Computed values

With PET-OMat-S (machine-learned potential), we obtain for Sr2Ni2Ru2Si3Ge in C2 (+0.75% biaxial strain in the (001) plane) a volume of 18.1 Å³/atom.

With HSE06, we obtain for LaPt₂Zn₂ in P4/mmm a volume of 19.7 Å³/atom.